DFT results

At the HSE level, cubic CsClO4 shows a theoretical lowest direct bandgap of 7.39 eV.